Computed values

Formula & System & Theory & Remark & Result \\
\hline
polar orthorhombic (Pca21) ZrO2 with C on 6.25% of the cation sites & stress-free, one quasi-random Zr30C2O64 cell & DFT-LDA & - & orientationally averaged static dielectric constant, clamped cell 23.2; static relative permittivity ε_r along the long axis a at constant strain 20.4; clamped static relative permittivity along b 23.8; κ along the polar axis c (static, fixed strain) 25.6 \\
monoclinic (P21/c) HfO2 & clamped to the polar phase's (001) plane at -1% biaxial strain, in its own lowest orientation & r²SCAN+rVV10 & not checked against measurements & orientationally averaged static dielectric constant, clamped cell 16.9; static ε^S_33 in the film frame, long axis along the normal and twofold axis in the plane 14.4; tr(ε_∞)/3 4.61; smallest principal component of the clamped static dielectric tensor 14.0; intermediate principal static κ at fixed strain 17.8; maximum principal static dielectric constant, strain-clamped 18.8 \\
Hf0.5Zr0.5O2 (polar orthorhombic, No. 29) doped with Al and Ta on 6.25% and 6.25% of the cation sites respectively & (001) epitaxial film, -2% biaxial strain, alloy modeled by one Hf14Zr14Al2Ta2O64 SQS & GGA-PBEsol & not checked against measurements & orientationally averaged static dielectric constant, clamped cell 23.1; κ along the surface normal of the film (static, fixed strain) 24.5; tr(ε_∞)/3 5.32; static relative permittivity ε_r along the long axis a at constant strain 20.1; clamped static relative permittivity along b 24.6; κ along the polar axis c (static, fixed strain) 24.5 \\
anatase cell of 8 TiO2 units with 1 In and 1 Sb occupying Ti positions & stress-free P1 cell, most stable atomic arrangement found, axes from the ideal anatase lattice (a ≤ b), evaluated for a single domain at 0 K with strain clamped & GGA-PBEsol & the same calculation in r2SCAN+rVV10 missed its lab check; the cell is polar, so this may be a frozen ferroelectric's response & mean static relative permittivity 50.8; static dielectric tensor component ε_aa 44.9; static permittivity in the b direction 83.6; static ε_r along c 23.9 \\
monoclinic Hf0.5Zr0.5O2, space group P21/c, anion-doped with nitrogen (6.25% of anion sites) and containing 3.12% compensating oxygen vacancies & zero stress, one Hf16Zr16O58N4 special quasirandom structure (SQS) & DFT-LDA & - & orientationally averaged static dielectric constant, clamped cell 18.2; smallest principal component of the clamped static dielectric tensor 15.7; intermediate principal static κ at fixed strain 19.1; maximum principal static dielectric constant, strain-clamped 19.6 \\
polar orthorhombic (Pca21) HfO2 with Gd on 6.25% of the cation sites and Ta on 6.25% of the cation sites & stress-free, one quasi-random Hf28Gd2Ta2O64 cell & r²SCAN+rVV10 & - & orientationally averaged static dielectric constant, clamped cell 21.9; static relative permittivity ε_r along the long axis a at constant strain 19.4; clamped static relative permittivity along b 24.0; κ along the polar axis c (static, fixed strain) 22.2 \\
La-W co-doped m-ZrO2 (P21/c), 6.25 cat% La and 3.12 cat% W & zero stress, one Zr29La2WO64 special quasirandom structure (SQS) & r²SCAN & - & orientationally averaged static dielectric constant, clamped cell 22.2; smallest principal component of the clamped static dielectric tensor 17.6; intermediate principal static κ at fixed strain 23.0; maximum principal static dielectric constant, strain-clamped 25.8 \\
monoclinic P21/c HfO2 with 6.25% cation-site Al doping and 1.56% of O sites vacant for charge compensation & film constrained in plane to the (111) net of the polar phase, biaxially strained by +2%, own lowest-energy orientation, alloy modeled by one Hf30Al2O63 SQS & r²SCAN+rVV10 & not checked against measurements & orientationally averaged static dielectric constant, clamped cell 18.8; static relative permittivity perpendicular to the film plane, strain held fixed, long axis inclined about 55° and twofold axis about 55° to the normal, the normal within the obtuse monoclinic angle 18.4; tr(ε_∞)/3 4.62; smallest principal component of the clamped static dielectric tensor 15.6; intermediate principal static κ at fixed strain 18.9; maximum principal static dielectric constant, strain-clamped 22.1 \\
polar orthorhombic (Pca21) HfO2 with Te on 3.12% of the cation sites & stress-free, one quasi-random Hf31TeO64 cell & DFT-LDA & - & orientationally averaged static dielectric constant, clamped cell 22.0; static relative permittivity ε_r along the long axis a at constant strain 20.2; clamped static relative permittivity along b 24.3; κ along the polar axis c (static, fixed strain) 21.4 \\
monoclinic (P21/c) HfO2 with Nd on 12.5% of the cation sites and compensating vacancies on 3.12% of the O sites & stress-free, one quasi-random Hf28Nd4O62 cell & r²SCAN & - & orientationally averaged static dielectric constant, clamped cell 18.3; smallest principal component of the clamped static dielectric tensor 15.7; intermediate principal static κ at fixed strain 18.8; maximum principal static dielectric constant, strain-clamped 20.3 \\
tetragonal (P42/nmc) HfO2 with Zr on 25% of the cation sites, the dopants occupying adjacent cation planes in turn, normal to the c axis of the polar phase & σ = 0, Hf24Zr8O64 supercell & HSE & the same calculation in r2SCAN+rVV10 missed its lab check; functionals disagree widely & orientationally averaged static dielectric constant, clamped cell 71.0; smallest principal component of the clamped static dielectric tensor 17.5; intermediate principal static κ at fixed strain 96.7; maximum principal static dielectric constant, strain-clamped 98.9 \\
tetragonal (P42/nmc) ZrO2 with Lu on 6.25% of the cation sites and compensating vacancies on 1.56% of the O sites & clamped to the polar phase's (111) plane at +2% biaxial strain, in its own lowest orientation, one quasi-random Zr30Lu2O63 cell & r²SCAN+rVV10 & this method missed its lab check; the tetragonal cell is distorted, and is tetragonal only on average & orientationally averaged static dielectric constant, clamped cell 56.7; strain-clamped static relative permittivity normal to the film, c axis at about 55° to the normal 27.8; smallest principal component of the clamped static dielectric tensor 20.3; intermediate principal static κ at fixed strain 37.7; maximum principal static dielectric constant, strain-clamped 112.2 \\
orthorhombic Pca2₁ ZrO2 with Ge on 6.25% of cation sites, the dopants ordered in consecutive neighbouring cation planes perpendicular to the polar phase's b axis & σ = 0, Zr30Ge2O64 supercell & DFT-LDA & linear only in small fields; functionals disagree widely & orientationally averaged static dielectric constant, clamped cell 26.9; static relative permittivity ε_r along the long axis a at constant strain 20.8; clamped static relative permittivity along b 27.6; κ along the polar axis c (static, fixed strain) 32.2 \\
magnesium-doped Hf0.5Zr0.5O2 in the polar Pca2_1 phase, Mg on 3.12% of cation sites with compensating V_O on 1.56% of O sites & (111) epitaxial film, -1% biaxial strain, alloy modeled by one Zr16Hf15MgO63 SQS & r²SCAN & not checked against measurements & orientationally averaged static dielectric constant, clamped cell 22.9; κ along the surface normal of the film (static, fixed strain) 23.9; tr(ε_∞)/3 4.81; static relative permittivity ε_r along the long axis a at constant strain 19.8; clamped static relative permittivity along b 24.3; κ along the polar axis c (static, fixed strain) 24.7 \\
silicon-doped monoclinic HfO2, S.G. P21/c, 3.12% cation-site doping, 1.56% of O sites vacant and uncompensated & zero stress, one Hf31SiO63 special quasirandom structure (SQS) & DFT-LDA & not checked against measurements & orientationally averaged static dielectric constant, clamped cell 17.6; tr(ε_∞)/3 5.11; smallest principal component of the clamped static dielectric tensor 14.3; intermediate principal static κ at fixed strain 18.0; maximum principal static dielectric constant, strain-clamped 20.6 \\
tetragonal (P42/nmc) HfO2 with Si on 6.25% of the cation sites, the dopants occupying adjacent cation planes in turn, normal to the c axis of the polar phase & σ = 0, Hf30Si2O64 supercell & r²SCAN+rVV10 & this method missed its lab check; the tetragonal cell is distorted, and is tetragonal only on average; the cell is held, and may deform if free; linear only in small fields & orientationally averaged static dielectric constant, clamped cell 39.2; smallest principal component of the clamped static dielectric tensor 19.2; intermediate principal static κ at fixed strain 40.7; maximum principal static dielectric constant, strain-clamped 57.6 \\
Mo-doped polar orthorhombic (Pca2_1) HfO2 with Mo on 6.25% of the cation sites and compensating vacancies on 3.12% of the cation sites & zero stress, one Hf29Mo2O64 special quasirandom structure (SQS) & r²SCAN+rVV10 & - & orientationally averaged static dielectric constant, clamped cell 23.2; static relative permittivity ε_r along the long axis a at constant strain 21.0; clamped static relative permittivity along b 23.5; κ along the polar axis c (static, fixed strain) 25.1 \\
t-HfO2 (space group P42/nmc) with 6.25% Y on cation sites, 1.56% compensating V_O and 3.12% uncompensated V_O, each per O site & zero stress, one Hf30Y2O61 special quasirandom structure (SQS) & GGA-PBEsol & the same calculation in r2SCAN+rVV10 missed its lab check; the cell is held, and may deform if free; functionals disagree widely & orientationally averaged static dielectric constant, clamped cell 45.3; smallest principal component of the clamped static dielectric tensor 22.7; intermediate principal static κ at fixed strain 44.8; maximum principal static dielectric constant, strain-clamped 68.3 \\
Hf0.5Zr0.5O2 in the tetragonal P42/nmc phase with 37.5% titanium substitution on the cation sublattice & zero stress, one Ti12Hf10Zr10O64 special quasirandom structure (SQS) & DFT-LDA & the same calculation in r2SCAN+rVV10 missed its lab check; the tetragonal cell is distorted, and is tetragonal only on average & orientationally averaged static dielectric constant, clamped cell 44.7; smallest principal component of the clamped static dielectric tensor 22.5; intermediate principal static κ at fixed strain 47.9; maximum principal static dielectric constant, strain-clamped 63.8 \\
polar orthorhombic Hf0.5Zr0.5O2 whose cation sites are 12.5% Al and 6.25% Ti, with 3.12% of the O sites vacant to compensate & zero stress, one Hf13Zr13Al4Ti2O62 special quasirandom structure (SQS) & HSE & the polar phase is strongly distorted; a more distorted form of the stress-free polar phase is lower & orientationally averaged static dielectric constant, clamped cell 24.3; static relative permittivity ε_r along the long axis a at constant strain 20.8; clamped static relative permittivity along b 23.9; κ along the polar axis c (static, fixed strain) 28.1 \\
monoclinic P21/c ZrO2 with 3.12% cation-site Ca doping and 1.56% of O sites vacant for charge compensation & film constrained in plane to the (111) net of the polar phase, biaxially strained by +1%, own lowest-energy orientation, alloy modeled by one Zr31CaO63 SQS & GGA-PBEsol & not checked against measurements & orientationally averaged static dielectric constant, clamped cell 21.8; static relative permittivity perpendicular to the film plane, strain held fixed, long axis inclined about 55° and twofold axis about 55° to the normal, the normal within the obtuse monoclinic angle 23.2; tr(ε_∞)/3 5.42; smallest principal component of the clamped static dielectric tensor 19.1; intermediate principal static κ at fixed strain 22.4; maximum principal static dielectric constant, strain-clamped 23.8 \\
tetragonal (P42/nmc) Hf0.5Zr0.5O2 with Al on 12.5% of the cation sites and Ta on 12.5% of the cation sites & stress-free, one quasi-random Hf12Zr12Al4Ta4O64 cell & GGA-PBEsol & the same calculation in r2SCAN+rVV10 missed its lab check; the tetragonal cell is distorted, and is tetragonal only on average & orientationally averaged static dielectric constant, clamped cell 26.0; smallest principal component of the clamped static dielectric tensor 17.7; intermediate principal static κ at fixed strain 26.0; maximum principal static dielectric constant, strain-clamped 34.2 \\
tetragonal (P42/nmc) ZrO2 with Al on 6.25% of the cation sites, Gd on 6.25% of the cation sites and compensating vacancies on 3.12% of the O sites & stress-free, one quasi-random Zr28Al2Gd2O62 cell & GGA-PBEsol & the same calculation in r2SCAN+rVV10 missed its lab check & orientationally averaged static dielectric constant, clamped cell 35.2; smallest principal component of the clamped static dielectric tensor 30.1; intermediate principal static κ at fixed strain 32.2; maximum principal static dielectric constant, strain-clamped 43.3 \\
calcium-doped Hf0.5Zr0.5O2 in the polar Pca2_1 phase, Ca on 6.25% of cation sites with compensating V_O on 3.12% of O sites & (111) epitaxial film, +2% biaxial strain, alloy modeled by one Hf15Zr15Ca2O62 SQS & r²SCAN+rVV10 & not checked against measurements & orientationally averaged static dielectric constant, clamped cell 26.2; κ along the surface normal of the film (static, fixed strain) 26.3; tr(ε_∞)/3 4.75; static relative permittivity ε_r along the long axis a at constant strain 21.9; clamped static relative permittivity along b 26.7; κ along the polar axis c (static, fixed strain) 30.0 \\